Calculated properties

transition-state theory on optB88-vdW//r2SCAN+rVV10 (no better than guessing on published processes) predicts that the initial uptake of tetraisopropoxohafnium after the inhibitor acetylacetone (enol) (100 Pa; a layer with a one-molecule gap in each cell wherever it stays) on pristine Cu(111) compared to a-SiO2 with a surface OH density of 4.1 per nm² (precursor at 10 Pa) (remark: r2SCAN+rVV10 missed its lab check on sticking probabilities; first steps on ideal surfaces, not a film's selectivity; one patch of a glass that a learned potential made; the slab has a lower form; this approach missed its lab check on selectivity; uptake on Cu(111) may be too low) has a log10 of the uptake rate on Cu(111) over that on SiO2 (150 °C) of 0.0.
CCSD(T)//ωB97X-D3(BJ) gives the gas-phase ion-pair dissociation e⁻ + CF3CHFCHF2 → CHF2CHCF3⁺ (rearranged) + F⁻ + e⁻ (parent molecule: 1,1,1,2,3,3-hexafluoropropane) (remark: not checked against measurements) a thermochemical threshold energy at 0 K of 10.47 eV.
r2SCAN+rVV10 on rev-vdW-DF2 geometries predicts that an ordered monolayer of the phosphonic acid C4H11O3P (R-PO(OH)2 → RPO3H* + ½ H2, R = butyl) on pristine (100) face of TiN (remark: this kind of calculation missed its lab check) has a packing density with the lowest energy per molecule (out of 3.2, 3.74 and 4.48) of 4.48 molecules/nm².
scalar-relativistic ωB97M-V predicts that the C–Ca pair (neutral atoms, isolated) (lowest electronic state found, head-on collision, by centre-of-mass energy) (remark: not checked against measurements) has a distance of closest approach (at 1 eV) of 1.573 Å, a distance of closest approach (at 3 eV) of 1.407 Å, a distance of closest approach (at 10 eV) of 1.160 Å, a distance of closest approach (at 30 eV) of 0.945 Å, a distance of closest approach (at 100 eV) of 0.728 Å and a distance of closest approach (at 300 eV) of 0.522 Å.
RPBE-D3//r2SCAN+rVV10 predicts that EtSH adsorbed on amorphous SiO2 with 4.1 OH per nm² (coverage 0.69 per nm², intact) (remark: the same calculation in r2SCAN+rVV10 missed its lab check; one small patch, and a learned potential made the glass; the surface is metastable, as it has a lower form) has an adsorption energy (negative if bound) of -0.74 eV.
DFT (r2SCAN) gives an O atom (of a hydroxyl; neighbours Zn at 1.99 Å (which has 5 O), Zn at 2.00 Å (4 O), In at 2.24 Å (7 O); H at 0.984 Å; 0.98 Å from the defect) at interstitial H (charge -1; as a hydroxyl; nearest metals Ga at 2.4 Å, Zn at 2.5 Å, Zn at 2.6 Å, In at 2.7 Å and In at 2.8 Å) in a-InGaZnO4 model prepared by cooling at 3 K/ps (remark: such values missed their lab check; a learned potential made the glass; metals trap two of the electrons, and in HSE06 such forms are almost never as stable as charge +1; includes a lasting rearrangement of the glass) a quadrupole coupling C_Q of ¹⁷O of -5.09 MHz and a field-gradient asymmetry η of 0.43.
transition-state theory on optB88-vdW//r2SCAN+rVV10 predicts that the reaction [CHO2]* + HfCp(NMe2)3 → NMe2* + [CHO2]Hf(C5H5)(NMe2)2* (HfCp(NMe2)3 = (cyclopentadienyl)tris(dimethylamido)hafnium) at a full inhibitor layer of HCOOH (bound by HCOOH + OH* → CHO2* + H2O; 6.7 per nm²), less one molecule per cell, on amorphous HfO2 with 6.7 OH per nm² (1.19 nm² cell, gas at 10 Pa) (remark: not checked against measurements; from a constrained structure, not a true saddle; one patch of a glass that a learned potential made; the top may be a constrained point on the way into the layer; with estimated vibrations) has a Arrhenius activation energy of the reaction from the adsorbed state (250 °C) of 0.59 eV, a log10 of the rate constant of the reaction from the adsorbed state in s⁻¹ (250 °C) of 2.4, a log10 of the reverse rate constant in s⁻¹ (250 °C) of 4.8 and a log10 of the forward rate per site in s⁻¹, ignoring the reverse reaction (250 °C) of -1.7.
a collision-limit estimate on r2SCAN-D4//PBE0-D3(BJ) gives the gas-phase reaction GaMe2(StBu) → GaMe2 + StBu (remark: not checked against measurements) a log10 of an upper bound on the high-pressure rate constant in s⁻¹ (200 °C) of -18.4, a log10 of an upper bound on the high-pressure rate constant in s⁻¹ (300 °C) of -11.8 and a log10 of an upper bound on the high-pressure rate constant in s⁻¹ (400 °C) of -7.2.
r2SCAN+rVV10 predicts that the MeOH adsorbate on a clean AlN(10-10) surface (coverage 1.08 per nm², intact) (remark: at best metastable, as a reacted form is lower in r2SCAN+rVV10) has a net Bader charge on the adsorbate of -0.05 e and a vacuum level shift on adsorption of -1.00 eV.
a collision-limit estimate on ωB97M(2)//PBE0-D3(BJ) gives the gas-phase reaction WCl5(OH2) → WCl5 + H2O (remark: not checked against measurements; spin-orbit coupling is treated only roughly) a log10 of an upper bound on the high-pressure rate constant in s⁻¹ (200 °C) of 9.5, a log10 of an upper bound on the high-pressure rate constant in s⁻¹ (300 °C) of 10.7 and a log10 of an upper bound on the high-pressure rate constant in s⁻¹ (400 °C) of 11.4.
PBEsol ΔSCF on r2SCAN+rVV10 geometries predicts that a surface Mo atom (bonded to 10 Mo, and to 2 N and Mo of the adsorbate; 0.2 Å above the adsorbate-free surface's top heavy atom) beside reacted Mo(NtBu)2(NMe2)2 (split into C10H24MoN3 (on Mo) and C2H6N (on Mo)) on bare Mo(110) (coverage 0.65 per nm²) (remark: its lab check passed, but had no case like this; other products may be lower) has a core-level Mo 3d5/2 binding energy (from the Fermi level, calibrated to one measured line) of 227.91 eV and a core-level Mo 3d5/2 binding-energy shift (relative to the substrate's own line) of 0.01 eV.
DFT-LDA gives polar orthorhombic (Pca21) ZrO2 ((101) film at +2% biaxial strain, single domain, axis 1 the long one and 3 along the polarization as counted from fluorite) (remark: not checked against measurements) an elastic constant C11 of 353 GPa, an elastic constant C22 of 396 GPa, an elastic constant C33 of 372 GPa, an elastic constant C23 of 126 GPa, an elastic constant C13 of 108 GPa and an elastic constant C12 of 129 GPa.
HSE06 (relaxed in HSE06) predicts that substitutional Cl at the O site in a-InGaZnO with In:Ga:Zn = 1:2:1 (remark: a learned potential made the glass; not checked against measurements; the sites that gave a value needn't be typical) has a standard deviation over sites of the reaction energy of filling the O vacancy (from ½Cl2, charge 0 when empty and +1 when filled, Fermi level at the conduction band minimum) of 0.60 eV and a standard deviation over sites of the reaction energy of filling the O vacancy (from ½Cl2, charge +2 when empty and +1 when filled, Fermi level at the conduction band minimum) of 0.55 eV.
PW6B95-D3(BJ)//ωB97X-D3(BJ) gives the gas-phase protolysis PtCl2(CO)2 + N2H4 → Pt(NH2NH)Cl(CO)2 + HCl (remark: the same calculation in ωB97M-V missed its lab check on transition metals' reaction enthalpies) a reaction enthalpy at 298 K of 56.5 kJ/mol.
harmonic transition-state theory on RPBE//rev-vdW-DF2 predicts that cyclo[C(CH(CH3)2)CH(O)CHC(CH3)CHCH]_ad + O_ad → cyclo[C(CH(CH3)2)CH(O)CHC(CH2)CHCH]_ad + OH_ad on the (0001) surface of Ru has a log10 of the forward rate constant in s⁻¹ (200 °C, per site at unit coverages) of 0.5, a log10 of the forward rate constant in s⁻¹ (300 °C, per site at unit coverages) of 2.7, a log10 of the forward rate constant in s⁻¹ (400 °C, per site at unit coverages) of 4.2 and a log10 of the backward rate constant in s⁻¹ (300 °C, per site at unit coverages) of 3.6.
ωB97X-D3(BJ) gives gaseous RhClF5 a dipole moment of 4.45 D.
r2SCAN on HSE06 geometries predicts that substitutional Mg on the Ti site (Mg_Ti) in anatase TiO2 (charge -1, spin 1/2, about C2v symmetry, nucleus: O with 3 Ti at 1.93 to 1.99 Å, 2.71 Å from the atom with the most spin, mean of 4 alike) (remark: this charge is never the stable one; in a test radical the isotropic part was over 25% off the all-electron value) has an isotropic ¹⁷O hyperfine coupling a of -11.5 MHz and an axial ¹⁷O hyperfine coupling b (A∥ = a + 2b) of -8.03 MHz.
r2SCAN+rVV10 predicts that the reaction C5H5* → C5H4* + H* (ligand's decomposition on a metal; following CpH → C5H5* + H) on adsorbate-free Ir(111) (1.02 nm² cell) has a Bader charge of the reacting H atom at the transition state of 0.04 e.
DD-PBE0 on HSE06 geometries gives substitutional Ag on the Zn site (Ag_Zn) in B4 ZnO (charge +1, spin 1, about Cs symmetry, nucleus: Zn with 4 O at 1.95 to 2.03 Å, 3.24 Å from the atom with the most spin) (remark: the isotropic part lacks core polarization) an isotropic ⁶⁷Zn hyperfine coupling a of -5.46 MHz and an axial ⁶⁷Zn hyperfine coupling b (A∥ = a + 2b) of 0.53 MHz.
LC-ωPBE-D3(BJ)/SMD//B3LYP-D4 with no outer waters gives the aqueous conversion of [Ru(SO4)2(H2O)4]⁻ (octahedral, doublet, ligand bound by 2 sulfuryl O) to [Ru(SO4)2(H2O)3]⁻ (octahedral, doublet, ligand bound by 3 sulfuryl O) (balanced by liquid water; ligand, in any protonation state: sulfate) (remark: not checked against measurements) a standard Gibbs energy change at 25 °C of 15.7 kJ/mol.
HISS gives a N-site vacancy (V_N) in β-Si3N4 (on the N site with 3 Si neighbours at a mean 1.74 Å, net spin 0 μB at charge -1 and 1 μB at charge -2, in a metastable form at charge -2) (remark: such values missed their lab check) a vertical emission energy if radiative (electron capture at charge -1) of 0.08 eV, a vertical photoionization energy (electron release from charge -2) of 1.88 eV, a vertical emission energy if radiative (hole capture at charge -2) of 4.74 eV and a vertical photoionization energy (hole release from charge -1) of 6.54 eV.
ωB97X-D3(BJ) predicts that gaseous GeH2FCl (name: chlorofluorogermane) has a H-Ge-H angle of 117 degrees.
HSE06 on r2SCAN geometries predicts that a-SiOₓ, x = 1.5, with a single In interstitial (charge +3, Fermi level at mid-gap, mean over cells' lowest sites) (remark: not checked against measurements; the glass is a bond-switching model) has a solution energy (against a free In atom) of 3.68 eV.
rev-vdW-DF2//r2SCAN+rVV10 gives GeH4 on the bare (111) surface of bixbyite In2O3 (coverage 0.56 per nm², intact) (remark: not checked against measurements; at best metastable, as a reacted form is lower in r2SCAN+rVV10) an adsorption energy (negative if bound) of -0.33 eV.
DFT (PBEsol) gives (Ca, Hf)-codoped w-AlN with Ca on 12.5% and Hf on 12.5% of cation sites (stress-free, one quasi-random Al36Ca6Hf6N48 cell) a static permittivity perpendicular to c (at fixed strain) of 9.81 and a static permittivity along c (at fixed strain) of 12.44.
RPBE//r2SCAN+rVV10 gives the reaction SiH2(g) → SiH2* (addition to dangling bonds; the Si atom bridges the two sites) at two neighbouring rebonded atoms at a step's foot (bare Si and bare Si) on clean 2×1-reconstructed Si(001) surface containing rebonded SB steps (4.73 nm² cell) (remark: not checked against measurements; a structure isn't fully relaxed; its electronic state is in doubt; the steps were kept buckled, though a level form with spins is lower in some methods) a reaction energy (from the separated reactants to the product) of -3.26 eV.
r2SCAN+rVV10 predicts that interstitial C in α-GeSe in Pnma has a distance from the C atom to its nearest neighbour, Se (charge +2) of 1.94 Å, a distance from the C atom to its nearest neighbour, Se (charge +1) of 1.94 Å, a distance from the C atom to its nearest neighbour, Se (charge 0) of 1.94 Å, a distance from the C atom to its nearest neighbour, Se (charge -1) of 1.91 Å and a distance from the C atom to its nearest neighbour, Se (charge -2) of 1.93 Å.
ωB97X-D3(BJ) predicts that gaseous RhCp (name: (cyclopentadienyl)rhodium) has a Hirshfeld charge on the Rh atom of 0.29 e, a Hirshfeld charge on the cyclopentadienyl ligand of -0.29 e, a Hirshfeld spin population on the Rh atom of 1.58 and a Hirshfeld spin population on the cyclopentadienyl ligand of 0.42.
optB88-vdW//rev-vdW-DF2 gives SiH2 adsorbate on PtSi(011) with Si termination, indexed with axes b < a < c (remark: the same calculation in rev-vdW-DF2 missed its lab check) a formation energy (against SiH4(g) and H2(g)) of -0.48 eV.
DFT (r2SCAN) gives a vacancy of O in rutile GeO2 in P42/mnm (in its lowest form at each charge) (remark: not checked against measurements) a relaxation volume (charge 0) of 2.2 Å³, a slope of the formation energy with tensile biaxial strain in the (001) plane (charge 0) of -122 meV/% and a slope of the formation energy with tensile strain under uniaxial stress along [100] (charge 0) of -32 meV/%.
ωB97M-V//ωB97X-D3(BJ) gives the gas-phase dissociation GeHF3⁻ → GeF3 + H⁻ (remark: not checked against measurements) a dissociation energy at 0 K of 3.46 eV.
DFT (r2SCAN) gives an O atom (bonded to 2 In and 2 Zn; 2.98 Å from the defect) at an O vacancy (charge 0; the missing O was bonded to 1 Ga and 2 Zn; nearest metals Ga at 1.6 Å, Zn at 1.7 Å, Zn at 1.8 Å, In at 3.0 Å and Ga at 3.4 Å) in amorphous In-Ga-Zn-O (In:Ga:Zn = 5:1:3) (remark: not checked against measurements; a learned potential made the glass; with the core hole its sign may differ) an initial-state O 1s binding-energy shift (relative to its element's mean in the defect-free film) of -0.01 eV and an initial-state O 1s binding-energy shift (relative to the same atom without the defect) of 0.15 eV.